First-principles data

With DFT (PBEsol), we obtain for a neutral Zn vacancy (5-fold site) in Ca2Zn3Ga4Si [P-4m2] (30-atom cell, from the pure elements) an E$_f$ of 0.8 eV.
Calculations on a (100) slab of vanadium tungsten silicide (VW$_4$Si$_3$) [I4/mcm, No. 140] (9.6 Å thin film) with r2SCAN meta-GGA yield a DOS within ~0.2 eV of E$_F$ of 0.649 states/eV per atom.